Computed values

* PtTiGeSi (space group Pmn21): DFT-HSE06 density of states within about 0.2 eV of the Fermi level 0.267 states/eV per atom
* Hg2PbSSe2 (space group P3m1): DFT-PBEsol (remark: without LO-TO splitting) highest zone-center phonon frequency 259 cm⁻¹